First-principles data

Formula, Space group, System, Method, Au quadrupole splitting [mm/s]
C1b MnAuSb, -, 197Au Mössbauer resonance, r2SCAN, 0.00
LaPd4Au, No. 216, 197Au Mössbauer resonance, r2SCAN, 0.00
Pd2AuIn, Fm-3m, 197Au Mössbauer spectrum, r2SCAN, 0.00
HfAuZn2, No. 216, 197Au Mössbauer resonance, r2SCAN, 0.00
HfNi4Au, No. 216, 197Au Mössbauer resonance, r2SCAN, 0.00
MgAu2In, No. 225, 197Au Mössbauer resonance, r2SCAN, 0.00
CaMgAuZn, No. 216, 197Au Mössbauer resonance, r2SCAN, 0.00
PdAu, No. 221, 197Au Mössbauer resonance, r2SCAN, 0.00
YPdAuIn, No. 216, 197Au Mössbauer resonance, r2SCAN, 0.00
Mg2IrAu, No. 225, 197Au Mössbauer resonance, r2SCAN, 0.00
Li3Au, No. 225, 197Au Mössbauer resonance, r2SCAN, 0.00
AuCr2Te4, Fd-3m, 197Au Mössbauer spectrum, r²SCAN+rVV10, 0.00